Simulation summary

Crystal; Space group; System; Theory; Surface energy [J/m2]
vacancy-ordered double perovskite K2TiCl6; Fm-3m; (111) surface, 5.6 Å film; PBEsol; 0.06